DFT results

Task: estimate the DFT (r2SCAN) result for CaRhN (#123).
Answer: main component V$_{zz}$ of the EFG tensor at N -4.12 ×10²¹ V/m², EFG asymmetry parameter η at the N site 0.00, size of the N NMR quadrupolar coupling C$_{Q}$ 2.04 MHz and maximum nitrogen nuclear quadrupole resonance (NQR) frequency 1.53 MHz

Task: estimate the DFT (r2SCAN) result for MnCoIr$_{2}$ (#119).
Answer: ΔE$_{f}$ -0.13 eV per atom

Task: estimate the r2SCAN+U result for Zn3MnO4 (Pmn21).
Answer: mean atomic volume 12.2 Å³/atom

Task: estimate the r2SCAN+rVV10 result for C12H9Cl4NO2 (P-1).
Answer: mean atomic volume 11.3 Å³/atom

Task: estimate the DFT (r2SCAN) result for Pt5SiSb (P4/mmm).
Answer: 450 nm reflectance 59 %, 550 nm reflectance 58 %, 633 nm reflectance 57 % and 650 nm reflectance 58 %

Task: estimate the DFT (r2SCAN) result for LaNiPdSn2 (P4/nmm).
Answer: reflectance trough wavelength 460 nm and minimum reflectance of the dip 37 %

Q: What does r2SCAN+SOC give for Na$_{2}$CoGa$_{2}$O$_{6}$ (#12)?
A: The orbital moment of Co with magnetisation in the [0.17 0 1] direction is 0.014 Bohr magnetons and the orbital moment of Co with magnetisation in the [1 0 0.13] direction is 0.050 Bohr magnetons.

Q: What does DFT (r2SCAN) give for Ba2Pb2YCu3O8 (P2221)?
A: The electron effective mass along c is 0.67 m_0, the electron effective mass along the a axis is 0.68 m_0 and the m$_{e}$* along b is 5.3 m_0.

Q: What does DFT (r2SCAN) give for PtSiP (P21)?
A: The hole effective mass along b is 0.21 m_0, the hole effective mass along [10$\bar{1}$] is 0.29 m_0 and the m*$_{h}$ (3° off [101]) is 1.1 m_0.

Task: estimate the DFT (r2SCAN) result for Y$_{2}$CrN$_{4}$ (#11) (remark: elastically unstable).
Answer: elastic stiffness constant C$_{44}$ 44.9 GPa, elastic stiffness constant C$_{55}$ 79.9 GPa, elastic stiffness constant C$_{66}$ 12.5 GPa, elastic stiffness constant C$_{15}$ -35.0 GPa, elastic stiffness constant C$_{25}$ -11.2 GPa and elastic stiffness constant C$_{35}$ -25.4 GPa

Task: estimate the r2SCAN+SOC result for Sn$_{4}$TeSe$_{3}$ (#6).
Answer: spin splitting ΔE$_{VB}$ 64 meV and SOC-induced conduction-band spin splitting 52 meV

Task: estimate the DFT (r2SCAN) result for Ca3Y3MgS8 (R-3m).
Answer: Re ε$_{r}$ at 633 nm wavelength 3.6 and imaginary part of the dielectric constant at a wavelength of 633 nm 0.32

Task: estimate the DFT (r2SCAN) result for SnIrTe (P21/c).
Answer: hole effective mass m$_{h}$* at 12° from [100] 0.17 m_0, hole effective mass along b 0.48 m_0 and hole effective mass m$_{h}$* at 12° from the (001) normal 0.92 m_0

Q: What does DFT (r2SCAN) give for BaAl$_{11}$ (#141)?
A: The mean atoms-in-molecules (AIM) basin volume for Ba is 25.4 Å^3 and the mean atoms-in-molecules (AIM) basin volume for Al is 18.3 Å^3.

Q: What does r2SCAN+rVV10 give for CH4LiN3 (P21/c)?
A: The hole effective mass along b is 4.3 m_0, the a-axis hole mass m$_{h}$,a is 5.9 m_0 and the effective mass of holes along c* is 28 m_0.

Q: What does r2SCAN+U give for AgCoF4 (Cmmm)?
A: The ΔE$_{f}$ is -1.83 eV per atom.

Task: estimate the DFT (r2SCAN) result for LiBiCuO$_{3}$ (#2).
Answer: electron m* at 2° relative to the a axis 1.7 m_0, effective mass m$_{n}$* for electrons 8° away from [01$\bar{1}$] 11 m_0 and effective mass m$_{n}$* for electrons 7° away from [011] 42 m_0

Task: estimate the DFT (r2SCAN) result for Ca$_{2}$NiRhSn$_{4}$ (#38).
Answer: mean atomic volume 21.9 Å³/atom

Task: estimate the DFT (r2SCAN) result for Y2Pd3AuGa4 (P-4m2).
Answer: interband ε$_{2}$ at 3 eV 5.6 and interband ε$_{2}$ at 5 eV 6.8

Task: estimate the DFT (r2SCAN) result for Pr$_{3}$Si$_{2}$S$_{8}$Br (#15).
Answer: elastic stiffness constant C$_{11}$ 77.0 GPa, elastic stiffness constant C$_{12}$ 37.7 GPa, elastic stiffness constant C$_{13}$ 30.0 GPa, elastic stiffness constant C$_{22}$ 85.9 GPa, elastic stiffness constant C$_{23}$ 46.4 GPa and elastic stiffness constant C$_{33}$ 87.2 GPa

Q: What does r2SCAN shifted to the HSE06 gap give for BiZnO$_{2}$F (#99)?
A: The n(0) is 2.00, the optical permittivity ε$_{opt}$ is 3.98, the refractive index at 589 nm is 2.05, the long-wavelength refractive-index anisotropy is 0.124, the birefringence at 589 nm is 0.134 and the constringence is 26.

Q: What does hybrid DFT (HSE06) give for Li2MnNpO6 (R3)?
A: The calculated smallest valence-to-conduction band separation at the same k-point is 2.77 eV.

Task: estimate the DFT (r2SCAN) result for NiGaSi (P4/nmm).
Answer: shear modulus μ 52.6 GPa, Young's modulus of elasticity 141 GPa, Poisson's ratio 0.34, mass per unit volume 6.28 g cm⁻³, inverse volume compressibility 147 GPa and elastic anisotropy index Aᵁ 0.27

Q: What does r2SCAN+rVV10 give for anti-K2NiF4-type K$_{4}$OBr$_{2}$?
A: The VB1–VB2 splitting is 0.00 eV.

Q: What does r2SCAN+U give for 12R-Rb2LiFeF6 (R-3m)?
A: The elastic stiffness constant C$_{11}$ is 82.0 GPa, the elastic stiffness constant C$_{12}$ is 29.2 GPa, the elastic stiffness constant C$_{13}$ is 23.8 GPa, the elastic stiffness constant C$_{33}$ is 93.6 GPa, the elastic stiffness constant C$_{44}$ is 20.9 GPa and the elastic stiffness constant C$_{14}$ is 3.0 GPa.

Q: What does hybrid DFT (HSE06) give for Ag3Cl8 (C2/m)?
A: The calculated smallest valence-to-conduction band separation at the same k-point is 0.97 eV.

Task: estimate the r2SCAN+U result for BaVSi2O7 (I4/m).
Answer: Curie-Weiss temperature θ$_{CW}$ -5.9 K
When it is measured, the Curie-Weiss temperature is -9.2 K (tetragonal, high-temperature fit with temperature-independent term, measured at 0.1 T, magnetic susceptibility).

Q: What does r2SCAN+rVV10 give for KHSe$_{3}$ (#2)?
A: The mean atoms-in-molecules (AIM) basin volume for K is 21.5 Å^3, the mean atoms-in-molecules (AIM) basin volume for H is 8.7 Å^3 and the mean atoms-in-molecules (AIM) basin volume for Se is 33.5 Å^3.

Task: estimate the r2SCAN shifted to the HSE06 gap result for La$_{3}$SiO$_{2}$N$_{3}$ (#42).
Answer: refractive index for 589 nm light polarised parallel to the a-axis 2.55, RI at 589 nm (along b) 2.52 and refractive index for 589 nm light polarised parallel to the c-axis 2.53

Q: What does DFT (r2SCAN) give for HoPdZn (#189)?
A: The main component V$_{zz}$ of the EFG tensor at Zn is 1.09 ×10²¹ V/m², the EFG asymmetry parameter η at the Zn site is 0.92, the size of the Zn NMR quadrupolar coupling C$_{Q}$ is 3.20 MHz and the maximum zinc nuclear quadrupole resonance (NQR) frequency is 0.858 MHz.

Task: estimate the r2SCAN+U result for NiIrF$_{6}$ (#163).
Answer: bulk modulus B$_{0}$ 62 GPa

Task: estimate the hybrid DFT (HSE06) result for Li$_{7}$Fe$_{5}$O$_{12}$ (#5).
Answer: calculated smallest valence-to-conduction band separation at the same k-point 1.69 eV